compound & case & functional & remark & result \\
\hline
gaseous NH3 & 10 Pa partial pressure, N2 buffer gas at 100 Pa & unimolecular rate theory on r²SCAN-D4//PBE0-D3(BJ) & the same calculation in ωB97M-V missed its lab check on main-group rates & log10(k_max / s⁻¹) for total one-step unimolecular decomposition at 100 °C, with k_max an upper bound -48.9; log10(k_max / s⁻¹) for total one-step unimolecular decomposition at 200 °C, with k_max an upper bound -36.3; log10(k_max / s⁻¹) for total one-step unimolecular decomposition at 300 °C, with k_max an upper bound -28.1; log10(k_max / s⁻¹) for total one-step unimolecular decomposition at 400 °C, with k_max an upper bound -22.3 \\
gaseous WO2Cl & 10 Pa in 100 Pa of N2 & unimolecular rate theory on r²SCAN-D4//PBE0-D3(BJ) & the same calculation in ωB97M-V missed its lab check on main-group rates & log10(k_max / s⁻¹) for total one-step unimolecular decomposition at 100 °C, with k_max an upper bound -53.3; log10(k_max / s⁻¹) for total one-step unimolecular decomposition at 200 °C, with k_max an upper bound -39.3; log10(k_max / s⁻¹) for total one-step unimolecular decomposition at 300 °C, with k_max an upper bound -30.3; log10(k_max / s⁻¹) for total one-step unimolecular decomposition at 400 °C, with k_max an upper bound -24.0 \\
gaseous CHCF & 10 Pa partial pressure, N2 buffer gas at 100 Pa & unimolecular rate theory on PBE0-D3(BJ) & the same calculation in ωB97M-V missed its lab check on main-group rates; faster routes may be missing & log10(k_max / s⁻¹) for total one-step unimolecular decomposition at 100 °C, with k_max an upper bound -61.9; log10(k_max / s⁻¹) for total one-step unimolecular decomposition at 200 °C, with k_max an upper bound -46.0; log10(k_max / s⁻¹) for total one-step unimolecular decomposition at 300 °C, with k_max an upper bound -35.6; log10(k_max / s⁻¹) for total one-step unimolecular decomposition at 400 °C, with k_max an upper bound -28.4 \\
gaseous PhEt & 10 Pa in 100 Pa of N2, PhEt: ethylbenzene & unimolecular rate theory on CCSD(T)//PBE0-D3(BJ) & the same calculation in ωB97M-V missed its lab check on main-group rates; faster routes may be missing & log10(k_max / s⁻¹) for total one-step unimolecular decomposition at 100 °C, with k_max an upper bound -26.9; log10(k_max / s⁻¹) for total one-step unimolecular decomposition at 200 °C, with k_max an upper bound -17.2; log10(k_max / s⁻¹) for total one-step unimolecular decomposition at 300 °C, with k_max an upper bound -10.9; log10(k_max / s⁻¹) for total one-step unimolecular decomposition at 400 °C, with k_max an upper bound -6.5; temperature at which the upper bound on the total single-step unimolecular decomposition rate constant reaches 0.01 s⁻¹ 545 °C \\
gaseous RuCl2(CO)3 & 10 Pa partial pressure, N2 buffer gas at 100 Pa & unimolecular rate theory on CCSD(T)//PBE0-D3(BJ) & the same calculation in ωB97M-V missed its lab check on main-group rates; faster routes may be missing & log10(k_max / s⁻¹) for total one-step unimolecular decomposition at 100 °C, with k_max an upper bound 6.9; log10(k_max / s⁻¹) for total one-step unimolecular decomposition at 200 °C, with k_max an upper bound 6.9; log10(k_max / s⁻¹) for total one-step unimolecular decomposition at 300 °C, with k_max an upper bound 6.8; log10(k_max / s⁻¹) for total one-step unimolecular decomposition at 400 °C, with k_max an upper bound 6.8 \\
gaseous RuCl3 & 10 Pa partial pressure, N2 buffer gas at 100 Pa & unimolecular rate theory on ωB97M-V//PBE0-D3(BJ) & this method missed its lab check on main-group rates; spin-orbit coupling is treated only roughly & log10(k_max / s⁻¹) for total one-step unimolecular decomposition at 100 °C, with k_max an upper bound -18.4; log10(k_max / s⁻¹) for total one-step unimolecular decomposition at 200 °C, with k_max an upper bound -12.1; log10(k_max / s⁻¹) for total one-step unimolecular decomposition at 300 °C, with k_max an upper bound -8.0; log10(k_max / s⁻¹) for total one-step unimolecular decomposition at 400 °C, with k_max an upper bound -5.3; temperature at which the upper bound on the total single-step unimolecular decomposition rate constant reaches 0.01 s⁻¹ 580 °C \\
gaseous NiO & 10 Pa in 100 Pa of N2 & unimolecular rate theory on ωB97M-V//PBE0-D3(BJ) & this method missed its lab check on main-group rates; unsure, as CCSD(T) disagrees; a ground state's spin is unsure & log10(k_max / s⁻¹) for total one-step unimolecular decomposition at 100 °C, with k_max an upper bound -39.6; log10(k_max / s⁻¹) for total one-step unimolecular decomposition at 200 °C, with k_max an upper bound -29.8; log10(k_max / s⁻¹) for total one-step unimolecular decomposition at 300 °C, with k_max an upper bound -23.4; log10(k_max / s⁻¹) for total one-step unimolecular decomposition at 400 °C, with k_max an upper bound -19.0 \\
gaseous Al(Me-amd)(CH3)2 & 10 Pa in 100 Pa of N2, Me-amd: N,N'-dimethylacetamidinate & unimolecular rate theory on CCSD(T)//PBE0-D3(BJ) & the same calculation in ωB97M-V missed its lab check on main-group rates & log10(k_max / s⁻¹) for total one-step unimolecular decomposition at 100 °C, with k_max an upper bound -22.2; log10(k_max / s⁻¹) for total one-step unimolecular decomposition at 200 °C, with k_max an upper bound -14.3; log10(k_max / s⁻¹) for total one-step unimolecular decomposition at 300 °C, with k_max an upper bound -8.6; log10(k_max / s⁻¹) for total one-step unimolecular decomposition at 400 °C, with k_max an upper bound -4.4; temperature at which the upper bound on the total single-step unimolecular decomposition rate constant reaches 0.01 s⁻¹ 475 °C \\
gaseous cyclo[CH(CH3)CH2CH2CH2CH2] & 10 Pa partial pressure, N2 buffer gas at 100 Pa & unimolecular rate theory on ωB97M-V//PBE0-D3(BJ) & this method missed its lab check on main-group rates; faster routes may be missing & log10(k_max / s⁻¹) for total one-step unimolecular decomposition at 100 °C, with k_max an upper bound -31.5; log10(k_max / s⁻¹) for total one-step unimolecular decomposition at 200 °C, with k_max an upper bound -20.8; log10(k_max / s⁻¹) for total one-step unimolecular decomposition at 300 °C, with k_max an upper bound -13.8; log10(k_max / s⁻¹) for total one-step unimolecular decomposition at 400 °C, with k_max an upper bound -8.9; temperature at which the upper bound on the total single-step unimolecular decomposition rate constant reaches 0.01 s⁻¹ 615 °C \\
gaseous Ru(MeCp)2 & 10 Pa partial pressure, N2 buffer gas at 100 Pa & unimolecular rate theory on PBE0-D3(BJ) & the same calculation in ωB97M-V missed its lab check on main-group rates & log10(k_max / s⁻¹) for total one-step unimolecular decomposition at 100 °C, with k_max an upper bound -35.1; log10(k_max / s⁻¹) for total one-step unimolecular decomposition at 200 °C, with k_max an upper bound -24.1; log10(k_max / s⁻¹) for total one-step unimolecular decomposition at 300 °C, with k_max an upper bound -16.9; log10(k_max / s⁻¹) for total one-step unimolecular decomposition at 400 °C, with k_max an upper bound -11.9; temperature at which the upper bound on the total single-step unimolecular decomposition rate constant reaches 0.01 s⁻¹ 745 °C \\
gaseous CH3CH2CHCH2 & 10 Pa partial pressure, N2 buffer gas at 100 Pa & unimolecular rate theory on r²SCAN-D4//PBE0-D3(BJ) & the same calculation in ωB97M-V missed its lab check on main-group rates; faster routes may be missing & log10(k_max / s⁻¹) for total one-step unimolecular decomposition at 100 °C, with k_max an upper bound -19.6; log10(k_max / s⁻¹) for total one-step unimolecular decomposition at 200 °C, with k_max an upper bound -11.6; log10(k_max / s⁻¹) for total one-step unimolecular decomposition at 300 °C, with k_max an upper bound -6.4; log10(k_max / s⁻¹) for total one-step unimolecular decomposition at 400 °C, with k_max an upper bound -2.8; temperature at which the upper bound on the total single-step unimolecular decomposition rate constant reaches 0.01 s⁻¹ 430 °C \\
gaseous Co(Me-amd)2 & 10 Pa in 100 Pa of N2, Me-amd: N,N'-dimethylacetamidinate & unimolecular rate theory on PBE0-D3(BJ) & the same calculation in ωB97M-V missed its lab check on main-group rates; a ground state's spin is unsure & log10(k_max / s⁻¹) for total one-step unimolecular decomposition at 100 °C, with k_max an upper bound -18.4; log10(k_max / s⁻¹) for total one-step unimolecular decomposition at 200 °C, with k_max an upper bound -10.4; log10(k_max / s⁻¹) for total one-step unimolecular decomposition at 300 °C, with k_max an upper bound -5.0; log10(k_max / s⁻¹) for total one-step unimolecular decomposition at 400 °C, with k_max an upper bound -1.3; temperature at which the upper bound on the total single-step unimolecular decomposition rate constant reaches 0.01 s⁻¹ 380 °C \\
gaseous TaBr4 & 10 Pa in 100 Pa of N2 & unimolecular rate theory on ωB97M(2)//PBE0-D3(BJ) & the same calculation in ωB97M-V missed its lab check on main-group rates; a ground state's spin is unsure & log10(k_max / s⁻¹) for total one-step unimolecular decomposition at 100 °C, with k_max an upper bound -34.7; log10(k_max / s⁻¹) for total one-step unimolecular decomposition at 200 °C, with k_max an upper bound -23.9; log10(k_max / s⁻¹) for total one-step unimolecular decomposition at 300 °C, with k_max an upper bound -17.2; log10(k_max / s⁻¹) for total one-step unimolecular decomposition at 400 °C, with k_max an upper bound -12.6 \\
gaseous Rh(MeCp)(chd) & 10 Pa in 100 Pa of N2, chd: 1,3-cyclohexadiene & unimolecular rate theory on ωB97M(2)//PBE0-D3(BJ) & the same calculation in ωB97M-V missed its lab check on main-group rates; faster routes may be missing; the fastest channel needs a change of spin, so may be far slower & log10(k_max / s⁻¹) for total one-step unimolecular decomposition at 100 °C, with k_max an upper bound -31.8; log10(k_max / s⁻¹) for total one-step unimolecular decomposition at 200 °C, with k_max an upper bound -20.7; log10(k_max / s⁻¹) for total one-step unimolecular decomposition at 300 °C, with k_max an upper bound -13.4; log10(k_max / s⁻¹) for total one-step unimolecular decomposition at 400 °C, with k_max an upper bound -8.4; temperature at which the upper bound on the total single-step unimolecular decomposition rate constant reaches 0.01 s⁻¹ 590 °C \\
gaseous Al(MeCp)Cl2 & 10 Pa in 100 Pa of N2 & unimolecular rate theory on r²SCAN-D4//PBE0-D3(BJ) & the same calculation in ωB97M-V missed its lab check on main-group rates & log10(k_max / s⁻¹) for total one-step unimolecular decomposition at 100 °C, with k_max an upper bound -14.3; log10(k_max / s⁻¹) for total one-step unimolecular decomposition at 200 °C, with k_max an upper bound -8.5; log10(k_max / s⁻¹) for total one-step unimolecular decomposition at 300 °C, with k_max an upper bound -4.7; log10(k_max / s⁻¹) for total one-step unimolecular decomposition at 400 °C, with k_max an upper bound -2.1; temperature at which the upper bound on the total single-step unimolecular decomposition rate constant reaches 0.01 s⁻¹ 405 °C \\
gaseous C6H6 & 10 Pa partial pressure, N2 buffer gas at 100 Pa & unimolecular rate theory on PBE0-D3(BJ) & the same calculation in ωB97M-V missed its lab check on main-group rates; faster routes may be missing & log10(k_max / s⁻¹) for total one-step unimolecular decomposition at 100 °C, with k_max an upper bound -46.3; log10(k_max / s⁻¹) for total one-step unimolecular decomposition at 200 °C, with k_max an upper bound -32.8; log10(k_max / s⁻¹) for total one-step unimolecular decomposition at 300 °C, with k_max an upper bound -23.9; log10(k_max / s⁻¹) for total one-step unimolecular decomposition at 400 °C, with k_max an upper bound -17.7 \\